MS2 gives Ga substituting for Al in Sr3Al2Sn4 [C2/m] (1 in 6) a mean density of states in a window of roughly ±0.4 eV centred on E$_{F}$ of 0.225 states/eV per atom.